a free-standing (101) film of 6 cation layers cut from tetragonal (P42/nmc) HfO2, indexed on a 3.6 × 3.6 × 5.2 Å cell, bare, doped with 2 Lu for Hf and 1 O vacancy per 45 Å² cell, dopants in the outermost cation layer by PBEsol on r²SCAN+rVV10 geometries (remark: the same calculation in r2SCAN+rVV10 missed its lab check; the doped film is only metastable; includes the doped film's leaving its phase with the dopants in the middle) -> segregation energy from the film's middle (negative if favorable) -0.051 eV per Lu